Calculated properties

At the r2SCAN+rVV10 level, Sn2ZrSe6 [P-3m1] shows a mean atomic volume of 26.1 Å³ per atom.
According to r2SCAN+rVV10, chalcopyrite CdSiAs2 [I-42d] has a total magnetic moment per atom of 0.00 μB/atom.
At the r2SCAN+rVV10 level, GaNiYS4 [Pnma] shows a mass density of 3.94 g/cm³ and an energy of cohesion of 4.79 eV per atom.
According to r2SCAN meta-GGA, Mn2Li2GeO5 [Imm2] has a total magnetic moment per atom of 0.00 μB/atom.
According to r2SCAN meta-GGA, FeLuBC [Pm] has a mean atomic volume of 12.2 Å³ per atom.
According to r2SCAN meta-GGA, HfK5O3N [P-1] has a calculated minimum direct band gap of 0.10 eV.
At the r2SCAN meta-GGA level, WSnRaO6 [Cmcm] shows a total magnetic moment per atom of 0.00 μB/atom.
According to r2SCAN+rVV10, Hg4SiO4 [C2/m] has a mean atomic volume of 16.9 Å³ per atom.
At the r2SCAN meta-GGA level, ordered In0.5Ga0.5O [P21/m] shows a mean atomic volume of 13.9 Å³ per atom.
According to r2SCAN+rVV10, LaBiSnS5 [Pmc21] has an E_form of -1.10 eV per atom.
At the r2SCAN meta-GGA level, Ba2MnAlN3 [C2/c] shows a mass density of 5.09 g/cm³, a ΔE vs. competing phases of 51 meV atom⁻¹ and an energy of cohesion of 4.57 eV per atom.
At the HSE06 hybrid DFT level, NbPtLaO6 [P21/c] shows a total magnetic moment per atom of 0.00 μB/atom.
According to r2SCAN+rVV10, Bi3Co [P21/c] has an E_form of 0.13 eV per atom.
According to r2SCAN meta-GGA, BeSrRb2H6 [C2/m] has a total magnetic moment per atom of 0.00 μB/atom.
According to r2SCAN meta-GGA, Ti4Hf3Na4RbTe14 [P-3m1] (remark: the magnetic order is undecided) has a total magnetic moment per atom of 0.01 μB/atom.
According to r2SCAN+U, Co3Cu2O5 [P3m1] has an E_form of -1.05 eV per atom.